DFT results

When Ru5Si4Ti (space group P4/mmm) is calculated with TM, the mean atomic volume is 12.8 Å3/atom.
When Na3ZnF6 (space group R3) is calculated with r2SCAN (remark: doubtful: the average over energy may be far from the value at the Fermi level itself, and can even change the other way), the density of states within about 0.2 eV of the Fermi energy is 1.011 states/eV per atom.